Calculated properties

When GaEt3 adsorbed on Ge(100)-(2×1), with one OH and one H on each dimer, and every OH on the same side of the row (0.78 intact molecules per nm²) is calculated with r2SCAN+rVV10 (remark: not checked against measurements; at best metastable, as a reacted form is lower in r2SCAN+rVV10), the E_ads (negative for stable adsorption) is -1.20 eV. We ran HISS + transition-state theory with a kT/h prefactor on a Ga dangling bond (backed by two As and one O) near the interface of Al2O3 on cation-terminated In0.5Ga0.5As(001) (0.5 Å into the In0.5Ga0.5As from interface 1, the upper cation-terminated (001) face of In0.5Ga0.5As against Al2O3, total charge 0, reaction: Ga-H + HF → Ga-F + H2) (remark: one path at one site in one model; not checked against measurements) and found that its common logarithm of the forward rate coefficient in s⁻¹, with zero-point correction, at 125 °C is 7.7, its common logarithm of the forward rate coefficient in s⁻¹, with zero-point correction, at 400 °C is 10.0, its zero-point-corrected log10 of the reverse reaction rate in s⁻¹ at 125 °C is -0.3 and its zero-point-corrected log10 of the reverse reaction rate in s⁻¹ at 400 °C is 5.3. When perovskite SrTiO3 with 2 Na for Sr and 1 O vacancy in 8 formula units (lowest arrangement found, stress-free, space group P1) is calculated with DD-PBE0 on r2SCAN+rVV10 geometries (remark: not checked against measurements; its symmetry isn't settled), the theoretical band gap is 3.46 eV. When a single Ni impurity atom in densified SiO2 glass (averaged over cells with only the lowest-energy site of each counted) is calculated with HSE06 on r2SCAN geometries (remark: not checked against measurements; the glass is a bond-switching model), the (2+/+) thermodynamic transition level above the valence band edge is 2.77 eV, the (+/0) thermodynamic transition level above the valence band edge is 4.86 eV and the (0/−) thermodynamic transition level above the valence band edge is 5.59 eV. We ran PBEsol ΔSCF on HSE06 geometries on an O atom (bonded to 1 Si at 1.63 Å and 2 Zr at 2.12 to 2.19 Å; 5.0 Å from the defect's centre; 0.1 Å into the amorphous ZrO2 from the interface) at an O vacancy (charge 0; 2.8 Å into the amorphous ZrO2 from the interface) in a stack of amorphous SiO2 capped with amorphous ZrO2 (remark: atoms' shifts narrowly missed their lab check; one small model of the interface; includes a wider rearrangement of the stack; atoms move off their sites) and found that its O 1s core-level shift with respect to the mean binding energy in the interior of a-ZrO2 without the defect is 0.78 eV, its O 1s binding energy shift due to initial-state effects, relative to the line averaged over the interior of the amorphous ZrO2 before the defect is introduced is 0.27 eV and its O 1s final-state shift, referenced to the mean peak position in the interior of the pristine amorphous ZrO2 is 0.51 eV. We ran PBEsol on HSE06 geometries on the N_O–N_O pair in hexagonal La2O3 (space group P-3m1, no. 164) (charge -1, spin 1/2, on the O site with 6 La at a mean 2.73 Å and the O site with 4 La at a mean 2.39 Å, about Cs symmetry, nucleus: La with 6 O at 2.35 to 2.74 Å and 1 N at 2.74 Å, 2.74 Å from the atom with the most spin, mean of 2 alike) (remark: this charge is never the stable one; the isotropic part lacks core polarization) and found that its isotropic HFCC for lanthanum-139 is 10.9 MHz and its ¹³⁹La dipolar hyperfine term A_dip (A∥ = A_iso + 2A_dip) is 13.3 MHz. When the recoil ejection of Mo from the surface of clean Mo(100) (θ = 0° kick along the outward normal to the uppermost atom (Mo, 9 Mo-Mo bonds), 0.79 nm² cell, 0 K) is calculated with PBEsol on r2SCAN geometries (remark: the same calculation in r2SCAN missed its lab check on differences between elements' cohesive energies), the unrelaxed binding energy of Mo (cost of removal as a neutral atom, all atoms fixed) is 7.97 eV. When the scission of the B–O bond in the borosilicate glass model cluster B(OH)2-OSi(OH)3 by aqueous HF2⁻ (explicit solvation by 4 further H2O, 1 mol dm⁻³ etchant, by an associative mechanism) is calculated with r2SCAN-D4/SMD//B3LYP-D4 (remark: this method missed its lab check), the relative Gibbs energy of the pre-reactive complex (25 °C, separated reactants as zero) is -4.3 kJ/mol, the ΔG_TS1 referenced to the separate reactants (B–F bond making and H transfer, T = 25 °C) is 23.4 kJ/mol, the G(adduct intermediate) − G(separated reactants) at 25 °C is -6.1 kJ/mol, the G_rel of transition state 2 (H transfer and B–O bond rupture, 25 °C, zero at the isolated reactants) is 23.8 kJ/mol and the ΔG of the product complex vs. separated reactants (25 °C) is 4.6 kJ/mol. When a C atom (in a molecule with no bond to the surface; bonded to 3 H and C; one of 3 alike) of intact adsorbed tBuNH2 on α-cristobalite SiO2(101) with 4.9 single silanols per nm² (coverage 0.61 per nm²) is calculated with PBEsol ΔSCF on r2SCAN+rVV10 geometries (remark: its lab check passed, but had no case like this), the binding energy Eb of the carbon 1s level with respect to the vacuum level of the surface without adsorbates (calibrated to one measured line) is 290.42 eV. We ran RPBE on r2SCAN geometries on cadmium impurity atoms dissolved in AlMo3 (space group Pm-3n, no. 223) (chemical-potential range limited by precipitation of the pure elements or by vacancies forming spontaneously, without other compounds as competing phases) (remark: the same calculation in r2SCAN missed its lab check; this route is in doubt) and found that its activation energy for Mo-vacancy-mediated diffusion at equilibrium under Mo-rich conditions, referenced to the most stable site is 6.44 eV and its Q (V_Mo mechanism, equilibrium, Al-rich, from the most stable site) is 4.97 eV. When the bond-breaking step (CH3)2NNH2* → N(CH3)2* + NH2* on Ru(0001) with a pre-adsorbed PhEt layer of 1.3 nm⁻² (1.59 nm² cell, PhEt: ethylbenzene) is calculated with optB88-vdW//rev-vdW-DF2 (remark: the same calculation in rev-vdW-DF2 missed its lab check on clean surfaces' barriers; any barrier to entering the layer is left out), the transition-state level on the energy profile, with the gas-phase reactant as zero is -1.14 eV. We ran r2SCAN on HSE06 geometries on Sr on Hf's site next to interstitial Li in monoclinic HfO2 (space group P21/c) (charge 0, spin 1/2, about C1 symmetry, nucleus: O with 1 O at 2.11 Å and 4 Hf at 2.17 to 2.70 Å, with the most spin) (remark: this charge is never the stable one) and found that its e²qQ/h for ¹⁷O is -7.82 MHz and its atomic spin population (Voronoi partitioning) is 0.517 electrons. When tetragonal (P42/nmc) ZrO2 with Ca on 6.25% of the cation sites and Nb on 12.5% of the cation sites (stress-free, one quasi-random Zr26Nb4Ca2O64 cell) is calculated with r2SCAN+rVV10, the cell volume normalised by the number of cation sites is 33.88 Å³. When the solution-phase equilibrium [Y(C3H2O4)(H2O)5]⁺ ⇄ [Y(C3H2O4)(OH)(H2O)4] + H⁺ (solvent: water) (ligand, in any protonation state: malonate) is calculated with ωB97M-V/SMD//B3LYP-D4 with 12 explicit outer waters (remark: this method missed its lab check; the method's mean absolute error on like measurements is 1.6 log units), the dissociation constant (pKa, 25 °C) is 9.8 and the standard free energy of reaction (ΔG°_r, 25 °C) is 56.0 kJ/mol. We ran RPBE//r2SCAN+rVV10 on the reaction Si-H* + WCl5 → Si-WCl4* + HCl (ligand exchange on a hydrogen-ended surface) on (2×1) dimer reconstruction of silicon (100) bearing one chemisorbed hydrogen atom on each dimer atom (lateral cell size 1.18 nm²) (remark: not checked against measurements) and found that its activation energy Ea measured from the adsorbed state is 1.21 eV, its barrier height measured from the separated reactants is 1.70 eV, its activation barrier for the reverse reaction, starting from the adsorbed products is 0.30 eV and its effective activation barrier E_eff (maximum height of any state above any preceding state, desorption included) is 1.70 eV. When a single W adatom on one layer of pseudomorphic Rh on Ir(111) is calculated with PBEsol (remark: not checked against measurements; the added element's arrangement is assumed), the activation energy for adatom hopping along the easiest direction is 0.551 eV. When the entrance-channel complex of the gas-phase WH3Br2 + BH3 → WH4Br + BH2Br exchange reaction (doublet spin state) is calculated with ωB97X-D3(BJ), the d(W–Br) for the bond broken by the reaction is 2.40 Å, the MBO of the W–Br bond that breaks in the reaction is 1.17, the d(B–H) for the bond broken by the reaction is 1.30 Å, the MBO of the B–H bond that breaks in the reaction is 0.57, the r_W–H (bond formed during the reaction) is 1.90 Å and the Mayer bond order of the W–H bond formed in the reaction is 0.38. When a Ga vacancy with added 3 H near the interface of SiO2 on the polar faces of GaN (3.3 Å into the GaN from interface 1, the Ga face, (0001), of GaN against SiO2) is calculated with r²SCAN (remark: one site in one model; not checked against measurements), the total binding energy with respect to 3 isolated H atoms (positive = stable), with the charge state held at 0 is 13.83 eV, the binding energy w.r.t. 3 gas-phase H atoms (positive when bound), mid-gap Fermi level of GaN is 13.24 eV and the E_bind (positive = bound) referenced to 3 H atoms in vacuum, EF = EC of GaN is 10.19 eV. When F_i in α-Al2O3 (space group R-3c, no. 167) (q = +1, defect density 1×10²⁰ cm⁻³, without phonon-carrier scattering, orientational average) is calculated with r2SCAN + T-matrix and Boltzmann transport (remark: this method missed its lab check on dopants that give free carriers; the defect's scattering is probably a little low; may not be converged in the phonon mesh), the lattice thermal conductivity suppression (1 − κL/κL,0) at 300 K is 25 % and the additional thermal resistivity at 300 K is 8.4 m K/kW. We ran PBEsol ΔSCF on r2SCAN+rVV10 geometries on a surface Ga atom (bonded to 4 O, and to Cl of the adsorbate; 0.3 Å below the adsorbate-free surface's top heavy atom) beside reacted HfCl4 (split into Cl3Hf (on Ga and O) and Cl (on Ga)) on bare (010)-oriented β-Ga2O3 surface (surface concentration Γ = 0.73 nm⁻²) (remark: its lab check passed, but had no case like this; the surface is metastable, as it has a lower form; other products may be lower) and found that its Ga 2p3/2 core-level shift with respect to the substrate line is 0.14 eV. We ran RPBE//r2SCAN+rVV10 on the etch step *AsH + HCl(g) → Cl (on 1 Ga) + *AsH-H (HCl splitting its H-Cl bond; once the site has reacted with 1 HCl) on bare GaAs(110) (1.35 nm² cell) (remark: not checked against measurements) and found that its E_ads of the reactant (negative if bound) is -0.16 eV and its E(product) − E(separated reactants) is 0.07 eV. When the C_i–V_Ru pair in Ru2Si (space group Pnma, no. 62) (vacancy on the 4c Ru site whose nearest neighbor is Si at 2.44 Å, in another hole beside the vacant site) is calculated with PBEsol (remark: not checked against measurements), the formation energy relative to that of another arrangement of the same pair is -0.35 eV, the ΔEf relative to the most stable C site (Ru-rich limit set by E_f = 0 for a native defect) is 1.26 eV, the ΔEf relative to the most stable C site (Si-rich limit set by E_f = 0 for a native defect) is 0.58 eV and the formation energy relative to the most stable C site, at the midpoint of the chemical potential range is 0.92 eV. When the gas-phase dissociative ionization e⁻ + InH(NMe2) → InH + NMe2⁺ (rearranged) + 2 e⁻ is calculated with PBE0-D3(BJ)//ωB97X-D3(BJ) (remark: not checked against measurements), the thermodynamic threshold energy at 0 K is 6.94 eV. When dissociation of adsorbed Ir(CH2CHCH) into adsorbed Ir and adsorbed CH2CHCH on Si-terminated IrSi(011) (axes b < a < c) precovered with 15.3 Si atoms/nm² (lateral cell area: 1.57 nm²) is calculated with RPBE//rev-vdW-DF2 (remark: the surface itself rearranges; an adsorbed state may be short-lived; the layer is metastable; the barrier may be too low, as DFT didn't follow the whole path), the Ea,rev (from separately adsorbed products) is 1.04 eV. When H_i in a-In-Ga-O (In:Ga = 1:1) (average of all samples) is calculated with HSE06 (relaxed in HSE06) + transition-state theory with r2SCAN prefactors (remark: a learned potential made the glass; the activation energy is too high, to judge by measurements), the log10 defect diffusivity (cm²/s), 100 °C, EF at conduction band minimum, trapping at q = -1 is -19.5 and the log10 defect diffusivity (cm²/s), 200 °C, EF at conduction band minimum, trapping at q = -1 is -15.6. We ran r2SCAN on r2SCAN+rVV10 geometries on a free-standing (-111) film of 6 cation layers cut from monoclinic (P21/c) Hf0.5Zr0.5O2 (Hf and Zr in alternate planes, bare, doped with 1 N for O and 1 F for O per 44 Å² cell, dopants in the middle layers) (remark: not checked against measurements) and found that its ΔE_sol for host + HF + NH3 → N-doped host + H2O is 1.689 eV per N and its magnitude of the dopant-induced change in the vacuum potential step across the slab is 0.15 eV. When an In atom (bonded to 5 O; to 6 O without the defect; 2.46 Å from the defect) at an O vacancy (charge 0; the missing O was bonded to 4 In; nearest metals In at 2.0 Å, In at 2.2 Å, In at 2.5 Å, In at 2.5 Å and In at 3.4 Å) in amorphous In2O3 is calculated with HSE06 on r2SCAN geometries (remark: such values missed their lab check, which had only other elements; a learned potential made the glass; it may ionize in a larger cell), the ¹¹⁵In NQCC (C_Q) is 217 MHz. We ran rev-vdW-DF2 on the reaction Ti(N(CH3)2)2Cl2* + SiI3* → Ti(N(CH3)2)2Cl* + SiClI3* on Si-terminated C49-TiSi2(021) (axes a < c < b) (remark: this method missed its lab check; the surface itself rearranges; an adsorbate has partly split; further bonds break past the saddle; the top lies below the separated reactants or products) and found that its Ea relative to separately adsorbed reactants is 1.02 eV. When a Ga atom (bonded to 4 O; 3.09 Å from the defect) at interstitial H (charge +1; as a hydroxyl; nearest metals Ga at 2.4 Å, In at 2.6 Å, Ga at 3.1 Å, Ga at 3.2 Å and In at 3.2 Å) in amorphous indium-gallium oxide (1:2 In:Ga) is calculated with LAK on r2SCAN geometries (remark: such values missed their lab check; a learned potential made the glass; includes a lasting rearrangement of the glass), the nuclear quadrupole coupling constant C_Q of ⁷¹Ga is -24.9 MHz. We ran r2SCAN molecular dynamics on one impact of a neutral 15 eV Ar atom on F- and NH-containing amorphous Si3N4 after atomic rearrangement (straight down the normal, aimed 1.77 Å off the H atom sitting 0.7 Å above the top and 1.30 Å off the N atom at the top, slab at 0 K) (remark: not checked against measurements; one trajectory, not a mean; a learned potential made the glass) and found that its no. of slab bonds still broken at the end is 0.00. We ran r2SCAN molecular dynamics on a recoiling Al atom in AlSb (space group F-43m) (bonded to 4 Sb, 144-atom cell at 0 K, kicked along [-1 1 0.2], 43° from pointing at a bonded neighbour, on a line that passes 0.6 Å from the Al atom 4.3 Å ahead, one trajectory after a recoil of 9.95 eV) and found that its PKA displacement at t = 408.7 fs is 5.09 Å and its PKA displacement at t = 608.36 fs is 5.27 Å. We ran r2SCAN+rVV10 on a Cl atom (in Cl4W; bonded to W, and to 3 Ta of the surface; one of 4 alike) of the adsorbed product of the step WCl5 → WCl4* + Cl* on clean Ta(110) (surface concentration Γ = 0.81 nm⁻²) (remark: the product may have lower forms) and found that its r(Cl-W) is 2.49 Å, its shortest Cl(adsorbate)–Ta(surface) bond length is 2.63 Å, its longest Cl–Ta bond length to the surface is 2.80 Å and its perpendicular height above the outermost heavy atom of the adsorbate-free substrate is 2.1 Å.